Calculated properties

Formula; Space group; Case; Method; Remark; Result
ZrS2; P21/m; -; DFT-r2SCAN; -; volume 21 Å³/atom
NaTaN2; I-42d, tetragonal; (1 1 0)-oriented surface, t_film = 3.8 Å; HISS; -; calculated band gap 2.3 eV
Sn4S6SeTe; P3m1; Sb substituting for Sn (site 4 of 4), 1 in 16; rVV10; -; density of states within about 0.4 eV of the Fermi level 0.223 states/eV per atom
NbW4Mo5; P4/mmm; neutral Mo-on-Nb antisite, 40-atom cell, from the pure elements; DFT-PBEsol; -; defect formation energy 0.3 eV
ScCoPt2; P4/mmm, tetragonal; -; DFT-HSE06; -; net moment 0.5 μB/atom
scheelite-type ZrGeO4; -; cadmium dopant on a zirconium site (Cd_{Zr}), 1 out of 4; DFT-HSE06; -; "calculated widest gap near the Fermi level 4.407 eV; calculated gap between filled and empty levels 0.168 eV; net spin moment of the cell 2 μB; largest spin moment on one atom 0.371 μB"
Cr3NAs; I4/mcm, tetragonal; -; DFT-PBEsol; doubtful; "density of states within about 0.2 eV of the Fermi level 0.803 states/eV per atom; spin polarisation near the Fermi level 2.86 %; largest spin moment on one atom 1.321 μB"
BiSbSi3S9; P63; -; DFT-PBEsol; doubtful: the cell and its end members may not have kept one structure; energy of mixing from Bi2Si3S9 and Sb2Si3S9 in the P63/m structure 1.367 meV/atom
Cu2InSb; Pmc2_1, orthorhombic; -; DFT-HSE06; -; density of states within about 0.4 eV of the Fermi level 0.272 states/eV per atom
Fe3Ir; Pmmn; (100) surface, 4.0 Å film; DFT-PBEsol; -; "mean distance to the nearest neighbour 2.462 Å; distance between the film's outermost nuclei 2.319 Å; shortest distance between two atoms 2.436 Å"
B5N4P; I-4, tetragonal; sulfur dopant on a nitrogen site (S_{N}), 1 out of 16; DFT-HSE06; -; "calculated widest gap near the Fermi level 3.866 eV; calculated gap between filled and empty levels 0.000 eV"
La6GeSe5; C2/m, monoclinic; (0 1 0)-oriented surface, t_film = 6.4 Å; HISS; doubtful; work function 2.3 eV